r²SCAN run on monoclinic hafnia, Ba-on-Hf substitution neighboring a Nb-on-Hf substitution, q = -1 finished: Bader charge of Hf (one atom 4.4 Å from the defect's centre) = 2.64 e, Bader charge of O (one atom 5.8 Å from the defect's centre) = -1.28 e